First-principles data

formula	space group	case	theory	volume [Å³/atom]
Cd2HgSTe2	Imm2, No. 44	-0.8% uniaxial strain along [001]	DFT (PBEsol)	31.0
ZrMoIr2Si2	Pmc21, No. 26	at 4 GPa	CHGNet 0.3.0 (machine-learned potential)	15.0
Al5In3P2Bi2Sb4	Cm, No. 8	-	PET-OMat-S (machine-learned potential)	30.5
titanium orthosilicate (TiSiO4)	C2, No. 5	-	DFT (PBEsol)	14.9